Calculated properties

[DFT-r2SCAN] trigonal barium calcium iron oxide (BaCaFe4O8) (P-31m): calculated E_gap = 2.79 eV